Simulation summary

Ta4Os2C [Fd-3m, no. 227]
functional: r²SCAN, at 300 K with vibrations
phonon-corrected volume V at 300 K from the r2SCAN meta-GGA: 15.29 Å^3/atom

K4CuIn5Se10 [Cc]
functional: r²SCAN+rVV10
modulus of rigidity (G): 15 GPa
Young's modulus: 36 GPa

Al4Ge3O12 [C2/m, no. 12], temperature: 300
functional: HSE06
lattice thermal conductivity along the c axis at 300 K (BTE, HSE06): 16.74 W m⁻¹ K⁻¹

ordered Ga0.5Al0.5Sb [I-42d, no. 122]
functional: r²SCAN+rVV10
calculated smallest direct gap: 1.28 eV

C49 TiSi2 (150) [Cmcm, no. 63]
functional: r²SCAN
work function φ: 4.5 eV
experiment: TiSi2 (Fddd): work function 3.95 eV

Ta10Co10AlGe9 (130) [P-4, no. 81], nonmagnetic calculation
functional: r²SCAN
surface energy per unit area: 2.8 J/m^2

CoBO3 [R-3c, no. 167]
functional: r²SCAN, at 300 K with vibrations
phonon-corrected volume V at 300 K from the r2SCAN meta-GGA: 7.89 Å^3/atom

Al5C3N [P63/mmc, no. 194]
functional: strained cells' levels (r²SCAN, without spin-orbit coupling)
deformation potential constant E_1 for electrons: 3.7 eV

Hf3CN [Fddd, no. 70]
functional: r²SCAN
volume: 14 Å^3/atom

Cr4C3N [Pmm2]
functional: r²SCAN
bulk modulus: 370 GPa

YMgTe2 [P-3m1]
functional: vdW-DF-cx
calculated density: 5.56 g/cm3
ΔE vs. competing phases: 38 meV/atom
total DOS at the Fermi energy: 0.37 per eV per atom

CoNi5Si2 [P4/mmm, no. 123]
functional: r²SCAN
bulk modulus: 237 GPa